{"compound": "Ca2MgIr4Ge3", "space_group": "No. 115", "method": "r²SCAN", "colour CIELAB (L*)": 78, "colour CIELAB (a*)": 0.00, "colour CIELAB (b*)": 1, "colour CIELAB (C*)": 1}
{"compound": "Sc3MgO", "space_group": "No. 63", "method": "r²SCAN", "colour CIELAB (L*)": 74, "colour CIELAB (a*)": 2, "colour CIELAB (b*)": 2, "colour CIELAB (C*)": 3}
{"compound": "Y3Ni7As4", "space_group": "C2/m", "method": "r²SCAN", "colour CIELAB (L*)": 74, "colour CIELAB (a*)": 0.00, "colour CIELAB (b*)": 2, "colour CIELAB (C*)": 2}
{"compound": "LaPd4CuGa2", "space_group": "No. 166", "method": "r²SCAN", "colour CIELAB (L*)": 80, "colour CIELAB (a*)": 4, "colour CIELAB (b*)": 8, "colour CIELAB (C*)": 9}
{"compound": "Ba2Ag7Zn", "space_group": "No. 115", "method": "r²SCAN", "colour CIELAB (L*)": 87, "colour CIELAB (a*)": -2, "colour CIELAB (b*)": 2, "colour CIELAB (C*)": 3}
{"compound": "Ca8AuGa2", "space_group": "No. 12", "method": "r²SCAN", "colour CIELAB (L*)": 79, "colour CIELAB (a*)": 0.00, "colour CIELAB (b*)": -1, "colour CIELAB (C*)": 1}
{"compound": "HfPt2Zn3", "space_group": "No. 191", "method": "r²SCAN", "colour CIELAB (L*)": 76, "colour CIELAB (a*)": 6, "colour CIELAB (b*)": 1, "colour CIELAB (C*)": 6}
{"compound": "Hf3C2S", "space_group": "No. 194", "method": "r²SCAN", "colour CIELAB (L*)": 75, "colour CIELAB (a*)": -2, "colour CIELAB (b*)": 11, "colour CIELAB (C*)": 11}